Calculations on Sc2Te3 (R-3c) (no spin) with r2SCAN+rVV10 yield a density of 5.22 g/cm³ and a cohesive energy of 4.59 eV/atom. When Sc2Te3 (Sc2Te3 type, rhombohedral, R-3m) is measured, the density is 5.26 g/cm³ (298 K). When Sc2Te3 (phase not stated) is measured, the cohesive energy is 4.38 eV per atom (heats of formation).